- Ti2Sn2S5Se3 in P3m1, on the lattice of Hf2Sn2S5Se3: HSE06+D3 theoretical band gap 1.0 eV
- AlB2-type CrB2, +1% biaxial strain in the (0001) plane: BLYP+SOC theoretical band gap 0.0 eV; vs experimental value: unstrained CrB2 (P6/mmm): band gap = 0 eV (a metal, no gap)
- TaPt3Se8 in C2/m, -0.8% uniaxial strain along [001]: HSE03 theoretical band gap 0.0 eV
- monoclinic Ti4N3SO in No. 8, +0.8% biaxial strain in the (001) plane: PBEsol+DMFT theoretical band gap 0.0 eV